Simulation summary

Task: estimate the r²SCAN + SOC result for electrons in MgBe2S3 (Cc).
Answer: thermoelectric power at 600 K and a carrier density of 1e+18 cm⁻³ -479 μV K⁻¹, thermoelectric power at 600 K and a carrier density of 1e+19 cm⁻³ -285 μV K⁻¹ and thermoelectric power at 600 K and a carrier density of 1e+20 cm⁻³ -132 μV K⁻¹

Q: What does r²SCAN+U give for orthorhombic FeSbO4 (iron(III) antimonate) (Cmmm, #65)?
A: The calculated bandgap energy is 2.33 eV.

Q: What does r²SCAN give for monoclinic PtP2O7 (platinum pyrophosphate) (P21/c, #14) (at 600 K)?
A: The phonon thermal conductivity along the a axis is 3.2 W/m·K, the phonon thermal conductivity along b is 3.1 W/m·K and the lattice thermal conductivity along the c axis is 4.4 W/m·K.

Q: What does r²SCAN+U give for monoclinic Fe2 O4 Sr1 (P21/c, #14) (remark: without LO-TO splitting)?
A: The maximum zone-center phonon frequency (no LO-TO splitting) is 764 cm^-1.